First-principles data

* Si monovacancy near the interface between Si3N4 and Si(001), site with 4 bonded Si neighbours, 3.8 Å into Si from interface 1: r²SCAN (remark: one site in one model; shallow levels aren't counted; the defect moves or rebonds away from this site; includes a wider rearrangement of the stack; the carrier is trapped on other atoms nearby; its rebonding leaves an atom further out short of a bond) q(E_F = E_VBM), Si 0.00 e, stable charge state at the Si CBM -2 e
* N on Si's site near the interface of nitrided SiO2 on Si(001), located in Si, interface 1 at a distance of 2.6 Å: HSE06 (remark: one site in one model; shallow levels aren't counted; includes a wider rearrangement of the stack; its rebonding leaves an atom further out short of a bond) q(E_F = E_VBM), Si 1 e, stable charge state at the Si CBM -1 e
* Si monovacancy near the interface between Al2O3 and Si(001), 4.6 Å into the Si from interface 2, the lower (001) face of Si against Al2O3, at a site bonded to 4 Si: HISS (remark: one site in one model; shallow levels aren't counted; a nearby site is lower; a lower state of another sort isn't counted) q(E_F = E_VBM), Si 1 e, stable charge state at the Si CBM -2 e
* ordinary Si-Si bond with one extra N, near the interface of Si4O5N2 with Si(001), a-Si4O5N2 side of interface 2, d = 0.1 Å: TASK (remark: one site in one model; shallow levels aren't counted; the defect moves or rebonds away from this site) q(E_F = E_VBM), Si 0.00 e, stable charge state at the Si CBM -1 e
* O vacancy near the interface of HfO2 on SiO2 on Si(001), 2.3 Å into amorphous SiO2 from interface 3 (second SiO2/HfO2 interface), site bonded to 2 Si: HISS (remark: one site in one model; shallow levels aren't counted; includes a wider rearrangement of the stack) q(E_F = E_VBM), Si 2 e, stable charge state at the Si CBM 0.00 e